DFT results

compound  space group  method  calculated electronic band gap [eV]  lab value
Ti3Os2  P4/mmm, no. 123  r2SCAN  0.0  -
RbSbSe2  P-1, no. 2  DD-RSH-CAM with spin-orbit coupling  2.5  -
CaS2O7  P21/c, no. 14  r2SCAN  6.6  -
Ti(CO3)2  P21/c, no. 14  DD-r²SCANH  4.5  -
FeSbSe  P21/c  HSE06  1.2  -
Na3U4O12  Im-3, no. 204  TASK  0.0  -
Mg6Se5S  C2/m, no. 12  DD-RSH-CAM with spin-orbit coupling  3.1  -
Rh4SnSb  Cmcm, no. 63  r2SCAN  0.0  -
NaZnP  P4/nmm  DD-r²SCANH with spin-orbit coupling  1.9  -
Th3Ru  Pnma  r2SCAN  0.0  -
K2CuP  Cmcm, no. 63  HSE06  1.9  -
AgHg2BSe4  I-42m  HSE06  0.8  -
orthorhombic PdSe2  -  HSE06  0.6  band gap 0.4 eV (distorted pyrite-type orthorhombic)
RaCaO2  Pnma  HSE06  4.1  -
Hg2CdZnS4  I-42m  r2SCAN  0.8  -
double perovskite Ca2CrWO6  -  HSE06  0.7  -